| formula | case | theory | remark | shortest distance from the molecule's Cl to the surface's Ti [Å] | shortest distance from the molecule's Mo to the surface's Si [Å] | height of the precursor's Mo above the undisturbed layer's top heavy atom [Å] | net Bader charge of the adsorbed molecule [e] |
|---|---|---|---|---|---|---|---|
| bare C54 TiSi2(001) surface | MoCl5 adsorbed on a full inhibitor layer of (dimethylamino)trimethylsilane (bound by SiMe3(NMe2) → SiC3H9* + C2H6N*; 1.3 per nm²), less one molecule per cell,, surface cell area 1.57 nm² | r2SCAN+rVV10 | the inhibitors move aside, over an unknown barrier; the slab has a lower form | 2.35 | 2.51 | -1.3 | -1.96 |